First-principles data

isolated Ru atom on free-standing monolayer 1H-MoS₂ containing a tilt grain boundary of misorientation angle 21.8° made of 5- and 7-membered rings with S-S homoelemental bonds, most stable binding configuration by r²SCAN+rVV10 (remark: the spin state depends on the k-mesh) -> Hirshfeld moment on Ru 0.71 μB, total spin magnetic moment 4 μB